CeZn5 (space group P6/mmm)
functional: r2SCAN meta-GGA
colour CIELAB (L*): 81
colour CIELAB (a*): 0.00
colour CIELAB (b*): 4
colour CIELAB (C*): 4

Li₄RhPdCd₂ (space group P4̄m2, tetragonal)
functional: r2SCAN meta-GGA
colour CIELAB (L*): 83
colour CIELAB (a*): 1
colour CIELAB (b*): 2
colour CIELAB (C*): 3

La₃Au₈Al₃ (space group C2/m, monoclinic)
functional: r2SCAN meta-GGA
colour CIELAB (L*): 79
colour CIELAB (a*): 0.00
colour CIELAB (b*): 3
colour CIELAB (C*): 3

LuCuGa₂ (space group Cmcm, orthorhombic)
functional: r2SCAN meta-GGA
colour CIELAB (L*): 81
colour CIELAB (a*): -3
colour CIELAB (b*): 5
colour CIELAB (C*): 6

Y₁₂Zn₆Sn (space group Im3̄, cubic)
functional: r2SCAN meta-GGA
colour CIELAB (L*): 81
colour CIELAB (a*): 0.00
colour CIELAB (b*): 6
colour CIELAB (C*): 6

Sr₃Au₂Ga₄ (space group C2/m, monoclinic)
functional: r2SCAN meta-GGA
colour CIELAB (L*): 82
colour CIELAB (a*): -2
colour CIELAB (b*): 13
colour CIELAB (C*): 13

L10 MnPd
functional: r2SCAN meta-GGA
colour CIELAB (L*): 85
colour CIELAB (a*): -5
colour CIELAB (b*): -1
colour CIELAB (C*): 5

Zr4GaSnN2 (space group P-6m2)
functional: r2SCAN meta-GGA
colour CIELAB (L*): 79
colour CIELAB (a*): -2
colour CIELAB (b*): -1
colour CIELAB (C*): 2